Calculated properties

At the PBEsol on HSE06 geometries level, a carbon–titanium defect pair (C(O)–Ti(Hf)) in orthorhombic HfO2 (Pca21) (charge +1, spin 1/2, on the O site with 3 Hf at a mean 2.10 Å, about C1 symmetry, nucleus: O with 1 C at 1.41 Å, 2 Hf at 2.18 to 2.42 Å and 1 Ti at 2.20 Å, 1.41 Å from the atom with the most spin) (remark: this charge is never the stable one; the electron may be partly the host's own) shows an isotropic ¹⁷O hyperfine coupling a of -2.73 MHz, an axial ¹⁷O hyperfine coupling b (A∥ = a + 2b) of -14.0 MHz, a quadrupole coupling eQVzz/h of ¹⁷O of -6.00 MHz and a net spin on the atom (in its Voronoi cell) of 0.089 electrons.
According to transition-state theory on HSE06-D3(BJ)//r2SCAN+rVV10 with a CCSD(T) cluster correction, the reaction O-H* + O-B(OiPr)2* → (O)2B(OiPr)* + iPrOH (later ligand exchange; following O-H* + B(OiPr)3 → O-B(OiPr)2* + iPrOH; the grafted B is bonded to one O of the surface) on amorphous SiO2 with 4.1 OH per nm² (1.45 nm² cell) (remark: r2SCAN+rVV10 missed its lab check on barriers; one patch of a glass that a learned potential made) has a log10 of the rate constant of crossing the barrier in s⁻¹ (100 °C) of 0.0, a log10 of the rate constant of crossing the barrier in s⁻¹ (200 °C) of 2.6, a log10 of the rate constant of crossing the barrier in s⁻¹ (300 °C) of 4.3 and a log10 of the rate constant of crossing the barrier in s⁻¹ (400 °C) of 5.5.